## Ru2Co3Ni3 (P4mm)
DFT (PBE) results
electronic density of states near the Fermi level (within about 0.2 eV): 1.538 states/eV per atom
spin polarization ratio near the Fermi energy: -6.29 %
maximum spin magnetic moment on a single atom: 1.191 Bohr magnetons

## Sc2MnFeSi2 (P-4m2)
DFT-LDA results
electronic density of states near the Fermi level (within about 0.2 eV): 0.989 states/eV per atom
spin polarization ratio near the Fermi energy: -32.79 %
maximum spin magnetic moment on a single atom: 1.778 Bohr magnetons

## MnNiP (P-62m), biaxially strained by +2.4% in the (10-10) plane
DFT (PBEsol) results
electronic density of states near the Fermi level (within about 0.2 eV): 0.603 states/eV per atom
spin polarization ratio near the Fermi energy: -57.40 %
maximum spin magnetic moment on a single atom: 2.372 Bohr magnetons
average in-plane normal stress (+ tensile, − compressive): 7.102 GPa

## Ba2HfTaO6 (P4/mmm)
LAK results
electronic density of states near the Fermi level (within about 0.2 eV): 0.210 states/eV per atom

## Ba2Cu2PSb (P-6m2), biaxially strained by +3% in the (0001) plane
PBE+D4 results
remark: doubtful
electronic density of states near the Fermi level (within about 0.2 eV): 0.141 states/eV per atom

## B1 AgF, uniaxial strain ε = +1.2% along [001]
TPSS results
remark: doubtful
electronic density of states near the Fermi level (within about 0.2 eV): 0.186 states/eV per atom

## CuZn2GaSe4 (R3m), biaxially strained by -1% in the (0001) plane
r2SCAN meta-GGA results
electronic density of states near the Fermi level (within about 0.2 eV): 0.211 states/eV per atom
E(ε) − E(0): 1.866 meV atom⁻¹
average in-plane normal stress (+ tensile, − compressive): -1.336 GPa

## InGaBi2 (R3m), biaxially strained by +1.6% in the (0001) plane
LAK results
electronic density of states near the Fermi level (within about 0.2 eV): 0.124 states/eV per atom
E(ε) − E(0): 3.261 meV atom⁻¹
average in-plane normal stress (+ tensile, − compressive): 0.882 GPa

## YAu2Si2 (I4/mmm)
DFT (PBE) results
electronic density of states near the Fermi level (within about 0.2 eV): 0.240 states/eV per atom

## Sc2AgGeN4 (P-6m2)
DFT (PBEsol) results
remark: doubtful
electronic density of states near the Fermi level (within about 0.2 eV): 0.200 states/eV per atom

## CrVO3 (R3c), [1-100], [11-20] shear strain component = +4.5%
DFT (PBE) results
electronic density of states near the Fermi level (within about 0.2 eV): 0.498 states/eV per atom
spin polarization ratio near the Fermi energy: -100 %
maximum spin magnetic moment on a single atom: 2.098 Bohr magnetons
E(ε) − E(0): 5.290 meV atom⁻¹
shearing stress: 3.842 GPa

## PbSi4CGe4 (R3m)
MS2 results
electronic density of states near the Fermi level (within about 0.2 eV): 0.231 states/eV per atom

## VWS4 (P-6m2)
DFT-LDA results
electronic density of states near the Fermi level (within about 0.2 eV): 0.505 states/eV per atom
maximum spin magnetic moment on a single atom: 0.001 Bohr magnetons

## ScGe2BiSe5 (P3m1)
r2SCAN meta-GGA results
remark: doubtful: the average over energy may be far from the value at the Fermi level itself, and can even change the other way
electronic density of states near the Fermi level (within about 0.2 eV): 0.194 states/eV per atom

## AgIn (P-6m2)
AM05 results
electronic density of states near the Fermi level (within about 0.2 eV): 0.273 states/eV per atom
mean Fermi speed: 11.73 10⁵ m/s

## PtTl4 (Im-3m), at a pressure of 3 GPa
DFT-LDA results
electronic density of states near the Fermi level (within about 0.2 eV): 0.511 states/eV per atom

## SnC (P3m1)
DFT (PBE) results
electronic density of states near the Fermi level (within about 0.2 eV): 0.100 states/eV per atom

## PbGe2SnTe5 (P3m1), +2% biaxial strain in (0001), no Poisson relaxation
revPBE results
remark: doubtful
electronic density of states near the Fermi level (within about 0.2 eV): 0.459 states/eV per atom

## tetragonal LaC2
PBE+D3(BJ) results
electronic density of states near the Fermi level (within about 0.2 eV): 0.300 states/eV per atom
mean Fermi speed: 8.367 10⁵ m/s
arithmetic mean of the Voigt and Reuss shear moduli: 34.88 GPa
Young's modulus (Voigt–Reuss–Hill average): 93.81 GPa
C11: 141.8 GPa
C12: 88.66 GPa

## B2 TiRu, uniaxial strain ε = -2.4% along [110]
r2SCAN meta-GGA results
electronic density of states near the Fermi level (within about 0.2 eV): 0.224 states/eV per atom
mean Fermi speed: 7.520 10⁵ m/s
E(ε) − E(0): 7.517 meV atom⁻¹
applied uniaxial stress (σ > 0 for tension): -6.600 GPa

## Ba2TiTaO6 (P4/mmm), uniaxial strain ε = +0.8% along [001]
DFT (PBEsol) results
electronic density of states near the Fermi level (within about 0.2 eV): 0.218 states/eV per atom
E(ε) − E(0): 0.628 meV atom⁻¹
applied uniaxial stress (σ > 0 for tension): 2.104 GPa

## rock-salt LaSb (Fm-3m)
r2SCAN meta-GGA results
electronic density of states near the Fermi level (within about 0.2 eV): 0.075 states/eV per atom

## TiZrC2 (P4/nmm)
DFT (PBEsol) results
remark: doubtful
electronic density of states near the Fermi level (within about 0.2 eV): 0.150 states/eV per atom

## InSbTe3 (Immm), at a pressure of 2 GPa
SCAN results
remark: doubtful
electronic density of states near the Fermi level (within about 0.2 eV): 0.350 states/eV per atom

## CaSi2 (I41/amd), lattice fixed to that of EuSi2
DFT (PBE) results
electronic density of states near the Fermi level (within about 0.2 eV): 0.273 states/eV per atom

## MoPt5 (Cm)
DFT-LDA results
electronic density of states near the Fermi level (within about 0.2 eV): 0.977 states/eV per atom

## SrPtAs (P63/mmc)
WC results
electronic density of states near the Fermi level (within about 0.2 eV): 0.642 states/eV per atom

## FeCoNi (P3m1)
DFT (PBE) results
electronic density of states near the Fermi level (within about 0.2 eV): 1.238 states/eV per atom
mean Fermi speed: 2.427 10⁵ m/s
spin polarization ratio near the Fermi energy: -72.71 %
maximum spin magnetic moment on a single atom: 2.499 Bohr magnetons

## B2 LaMg (Pm-3m)
r2SCAN meta-GGA results
electronic density of states near the Fermi level (within about 0.2 eV): 1.017 states/eV per atom
mean Fermi speed: 3.472 10⁵ m/s

## Y4AgHg2In (R-3m), [0001], [11-20] shear strain component = +2.25%
optB88-vdW results
electronic density of states near the Fermi level (within about 0.2 eV): 1.074 states/eV per atom

## IrCoNiAl (F-43m)
r2SCAN meta-GGA results
electronic density of states near the Fermi level (within about 0.2 eV): 0.455 states/eV per atom
mean Fermi speed: 3.822 10⁵ m/s
spin polarization ratio near the Fermi energy: -32.48 %
maximum spin magnetic moment on a single atom: 1.681 Bohr magnetons

## HfNbO4 (P-4m2)
r2SCAN meta-GGA results
electronic density of states near the Fermi level (within about 0.2 eV): 0.663 states/eV per atom